[DFT-HSE06] Y₃Cd₂Al₇ (space group R3̄m, no. 166) (remark: doubtful: it includes the strain energy of another functional's geometry): formation energy = -0.41 eV/atom
[PET-OMAD-S (machine-learned potential)] NbAl₆ (space group C2/m, no. 12): formation energy = -0.12 eV/atom
[DFT-PBEsol] FeCdGa5 (space group Ama2): formation energy = -0.03 eV/atom
[DFT-r2SCAN] Y₂LuHf₃Ir₆ (space group Immm, no. 71): formation energy = -0.90 eV/atom
[DFT-PBEsol] InSnCu₂ (space group P3̄m1, no. 164), ordered, space group P3̄m1, 25% unlike pairs: formation energy = -0.02 eV/atom
[DFT-HSE06] ordered Cs₁.₅K₁.₅Bi (space group P3m1, no. 156): formation energy = -0.42 eV/atom
[DFT-r2SCAN] La₆UO₁₂ (space group R3̄, no. 148) (remark: doubtful: it includes the strain energy of another functional's geometry): formation energy = -3.81 eV/atom
[SevenNet-0 (machine-learned potential)] Nb₂Co₈NiGa (space group P3m1, no. 156): formation energy = -0.09 eV/atom
[vdW-DF3-opt2] Zr2I5Br (space group Amm2): formation energy = -1.37 eV/atom
[DFT-HSE06] Ru₂PtAgAl₆ (space group Amm2, no. 38): formation energy = -0.72 eV/atom
[r²SCAN-L] ordered Ge₂Se₂.₅S₀.₅ (space group C2/m, no. 12) (remark: doubtful: it includes the strain energy of another functional's geometry): formation energy = -0.12 eV/atom
[DFT (LDA)] Al6AsSb5 (space group Pmm2): formation energy = -0.21 eV/atom